Computed values

formula & case & method & remark & result \\
\hline
SiH3CH3 on Si-terminated Mo3Si(110) with a preadsorbed CH3 density of 7.4 × 10¹⁴ cm⁻² & 1.35 nm² cell & r2SCAN+rVV10//rev-vdW-DF2 & the same calculation in rev-vdW-DF2 missed its lab check on clean surfaces; the layer rearranges into a higher form than its reference, and a lower one may exist; the layer has a lower arrangement that the search missed & binding energy to the surface (negative if bound) -0.47 eV; change in adsorbate binding energy from the clean surface (positive = weakened, negative = strengthened) 1.08 eV \\
Al(CH3CH(CH2)CH3)2(iPr-amd) adsorbed on Al-terminated NiAl(100) & iPr-amd: N,N'-diisopropylacetamidinate & RPBE//rev-vdW-DF2 & the same calculation in rev-vdW-DF2 missed its lab check & binding energy to the surface (negative if bound) 1.07 eV; formation energy relative to Al(s), CH4(g), NH3(g) and H2(g) 14.88 eV \\